First-principles data

ZrPd2Cd [Fm-3m], on the lattice of ZrPd2In
functional: DFT-LDA
DOS within ~0.2 eV of EF: 0.636 states/eV per atom
average band velocity magnitude at EF: 5.007 10⁵ m/s

O6SbTeTl [P312], -1% biaxial strain in the (0001) plane
functional: HSEsol
computed minimum direct band gap: 3.355 eV

As3Be4K [P4/mmm]
functional: GGA-PBEsol
remark: without LO-TO splitting
ω_max(Γ): 556 1/cm

CdO6TeTi [P312]
functional: GGA-PBEsol
isotropic shear modulus μ (Hill approximation): 47.01 GPa
Young's modulus E in the Hill approximation: 125.1 GPa
elastic tensor component C11: 255.2 GPa
elastic tensor component C12: 137.7 GPa
elastic tensor component C13: 70.53 GPa

Al3InN3P [Amm2]
functional: GGA-PBEsol
computed band gap Eg: 0.00 eV

BIrMgNi2 [P4/mmm]
functional: HSEsol
atomic volume: 11.7 Å³/atom

Cu2In [P4/nmm]
functional: HSE06 hybrid DFT
computed band gap Eg: 0.00 eV

AgBaCdPd [R3m], on the lattice of BaPdAgIn
functional: GGA-PBEsol
phonon-induced electrical resistivity parallel to the basal plane at 300 K: 13.86 uOhm cm
300 K lattice-scattering resistivity along c: 44.17 uOhm cm
e-ph coupling constant: 0.320
electron mean free path λ (300 K): 9.939 nm

Cd3I3P [Pm]
functional: r2SCAN meta-GGA
atomic volume: 36.7 Å³/atom

YC (yttrium monocarbide) [R-3m], on the lattice of YB
functional: GGA-PBEsol
remark: without LO-TO splitting
ω_max(Γ): 534 1/cm

TiPt2S2Se4 [P3m1]
functional: HSE06+D3(BJ)
minimum optical phonon frequency ω_min at the Γ point (imaginary modes negative): 37.64 1/cm

RbTaSe2 [P-6m2]
functional: RPA@r²SCAN
formation energy: -1.05 eV/atom

Ge4Mn [Im-3m]
functional: DFT-LDA
formation energy: 0.16 eV/atom

ZrWAlC [P-3m1]
functional: GGA-PBEsol
atomic volume: 14.9 Å³/atom

AuPd2Pt [P4/mmm]
functional: r²SCAN+rVV10
computed band gap Eg: 0.00 eV

Sr2Bi2O7 [Imma], -2.4% uniaxial strain along [001], other dimensions held
functional: HSE06 hybrid DFT
computed minimum direct band gap: 2.074 eV
energy relative to the unstrained structure: 5.765 meV atom⁻¹
uniaxial tensile stress (negative in compression): -5.239 GPa